DFT results

| Formula | Space group | Case | Functional | Remark | Result |
|---|---|---|---|---|---|
| wurtzite AlN with Y on 8.33% of the cation sites, with the dopants filling adjacent basal planes in turn | - | stress-free, Al44Y4N48 cell, lowest unconstrained path found for polarization reversal in 48 formula units | HSE06 on r2SCAN+rVV10 geometries | - | computed E_gap (at the transition state) 4.08 eV |
| α-quartz SiO2 | - | defect pair of a S-for-O substitution and a Ge-for-Si substitution (SO–GeSi), ground-state structure at each charge state q | r2SCAN meta-GGA | not checked against measurements | trace of the relaxation volume tensor for q = +1, EF at the VBM 14.5 Å^3; relaxation volume at charge +1, Fermi level at the bottom of the conduction band 29.4 Å^3 |
| NiSi | Pnma | O_Ni–O_Ni pair (both O atoms off-center), MnP type structure, 96-site supercell, 2.24 Å apart, on lattice sites 3.85 Å apart, sharing 2 host neighbours, each O beside 3 Si | RPBE on rescaled r2SCAN geometries | not checked against measurements; may include binding to the vacancy beside O | E_bind (> 0 attractive, < 0 repulsive) 0.457 eV |
| In-Ga-O in the amorphous phase (In:Ga at. ratio 1:5) | - | O atom (of a hydroxyl; neighbours Ga at 2.19 Å (which has 6 O), In at 2.25 Å (5 O), In at 2.31 Å (6 O); H at 0.971 Å; 0.97 Å from the defect) at interstitial H (charge +1; as a hydroxyl; nearest metals Ga at 2.5 Å, In at 2.6 Å, Ga at 2.6 Å, In at 2.6 Å and Ga at 2.7 Å) | r2SCAN with a full core hole | such values missed their lab check; a learned potential made the glass | O K-edge absorption onset shift relative to the same atom without the defect 1.92 eV; centre-of-gravity shift of the O K-edge absorption spectrum with respect to the same atom in the defect-free cell 0.69 eV |
| vanadium in place of an nickel atom in amorphous Ni50Zr50 | - | averaged over sites | r2SCAN meta-GGA | not checked against measurements; a learned potential made the glass; only 2 sites gave a value | substitutional formation energy referenced to bulk V and bulk Ni 1.50 eV |
| amorphous In-Ga-Zn oxide (In:Ga:Zn = 1:2:1) | - | O atom (bonded to 1 In and 2 Ga; 3.13 Å from the defect) at an O vacancy (charge +2; the missing O was bonded to 1 In, 1 Ga and 1 Zn; nearest metals Zn at 2.4 Å, Ga at 2.8 Å, In at 2.9 Å, Ga at 3.1 Å and Ga at 3.2 Å) | HSE06 on r2SCAN geometries | such values missed their lab check; a learned potential made the glass | ¹⁷O quadrupole coupling constant (C_Q) 6.56 MHz |
| amorphous-phase Ga2O3 | - | Ga atom (neighbours O at 1.83, 1.92 and 1.96 Å; H at 1.51 Å; nearest metal Ga at 2.85 Å; 1.51 Å from the defect) at interstitial H (charge -1; as H on metal; nearest metals Ga at 1.5 Å, Ga at 2.4 Å, Ga at 3.1 Å, Ga at 3.2 Å and Ga at 3.3 Å) | r2SCAN ΔSCF | not checked against measurements; a learned potential made the glass; usually not the lowest form at this charge; without the cell's charged background, about 0.2 eV higher per unit of positive charge | Ga 2p core-level shift (CLS) from the mean Ga binding energy in the pristine film -0.55 eV |
| otherwise H-covered Ge(001)-2×1 | - | reaction GeH3SiH3(g) → GeH3* + SiH3* (dissociative adsorption) at the two atoms of one dimer (bare Ge and bare Ge), 2.56 nm² cell | transition-state theory on HSE06-D3(BJ)//r2SCAN+rVV10 with a ωB97M-V cluster correction | r2SCAN+rVV10 missed its lab check on barriers | log₁₀ of the rate of crossing the barrier from the gas, per free site, in s⁻¹, at p = 1 Torr and T = 300 °C 1.7; log₁₀ of the rate of crossing the barrier from the gas, per free site, in s⁻¹, at p = 1 Torr and T = 400 °C 1.6; log₁₀ of the rate of crossing the barrier from the gas, per free site, in s⁻¹, at p = 1 Torr and T = 500 °C 1.6; common logarithm of the rate constant in s⁻¹ for the adsorbed reactant to cross the barrier at 300 °C 7.5; common logarithm of the rate constant in s⁻¹ for the adsorbed reactant to cross the barrier at 400 °C 8.2; common logarithm of the rate constant in s⁻¹ for the adsorbed reactant to cross the barrier at 500 °C 8.7 |
| the reaction WF6* → WF5* + F* on Si-terminated tetragonal WSi2(112) precovered with 6.4 Cl per nm² | - | 1.24 nm² cell | rev-vdW-DF2 | this method missed its lab check on clean surfaces' barriers; the surface itself rearranges; the layer has a lower arrangement that the search missed; may include a further rebuilding of the surface | activation barrier relative to the adsorbed reactant 0.59 eV |
| hydroxylated monoclinic ZrO2(-111), with 4.5 bridging OH per nm² | - | reaction O-H* + Zr(MeCp)2Me(OMe) → O-Zr(MeCp)2(OMe)* + CH4 (first ligand exchange), lateral cell size 1.33 nm² | r2SCAN+rVV10 | - | net charge on the reacting Zr atom from Hirshfeld population analysis of the transition state 0.94 e; net charge on the reacting C atom from Hirshfeld population analysis of the transition state -0.24 e; highest occupied level of the slab relative to the vacuum level after the reaction and removal of any gaseous product -5.22 eV; lowest unoccupied energy level of the product slab with respect to vacuum, without any gaseous by-product -1.68 eV; change in outward dipole moment per cell from the pre-reaction to the post-reaction surface (any gaseous product removed) 0.51 e Å |
| hydroxylated α-Al2O3(0001), with 5.1 terminal OH and 5.1 bridging OH per nm² | - | reaction O-H* + InMe3 → O-InMe2* + CH4 (first ligand exchange), lateral cell size 1.37 nm² | r2SCAN+rVV10 | - | final length of the In-O bond formed in the reaction 2.26 angstrom |
| clean CoSi2(111) surface with Si–Co–Si trilayer termination | - | surface Si atom (bonded to H, 3 Co and 3 Si, and to Si of the adsorbate; 0.1 Å below the adsorbate-free surface's top heavy atom) beside intact adsorbed SiH3, surface coverage 0.91 nm⁻² | r2SCAN+rVV10 | - | bond length d(Si-H) 1.66 angstrom; minimum bond distance r_min(Si–Co) 2.24 angstrom; maximum Si–Co bond length 2.28 angstrom; minimum Si–Si bond length 2.55 angstrom; Si-Si bond length (max) 2.59 angstrom; bond distance r(Si–Si) to the adsorbate 2.45 angstrom |
| freestanding (111)-oriented monoclinic Hf0.5Zr0.5O2 (P21/c) thin film with a thickness of 6 cation layers | - | Hf and Zr in alternate planes, bare, doped with 1 Ge for Hf per 49 Å² cell, dopants in the middle layers | r2SCAN+rVV10 | not checked against measurements | ⟨ECoN⟩ of Ge 5.7; average Ge bond length 1.931 angstrom; average Bader charge of Ge 2.50 e; average bond vector change in regions remote from the dopants 0.04 angstrom |
| an α-In2Se3-type monolayer of Ga2S2Se (S-Ga-Se-Ga-S from the bottom) | - | in a form with sixfold metals and the middle anion centred (AbCaB), on its own relaxed lattice | DFT (PBEsol) | not checked against measurements | total energy minus that of the polar structure 175.90 meV per 5-atom cell |
| Ag/W(110) (single adatom, 1.5% biaxial compression) | - | - | transition-state theory on RPBE with r2SCAN+rVV10's prefactor | not checked against measurements; only a scale, as the barrier is under 3 kT | hopping rate per path in the easiest direction at 400 °C 4e+10 s⁻¹ |
| amorphous indium gallium zinc oxide with an atomic ratio of In:Ga:Zn = 1:1:2 | - | Zn atom (bonded to 4 O; 3.82 Å from the defect) at an O vacancy (charge +2; the missing O was bonded to 1 In and 2 Ga; nearest metals Ga at 1.8 Å, In at 2.4 Å, Ga at 2.7 Å, Ga at 3.2 Å and In at 3.6 Å) | HSE06 on r2SCAN geometries | such values missed their lab check; a learned potential made the glass | ⁶⁷Zn NQCC (C_Q) 19.0 MHz |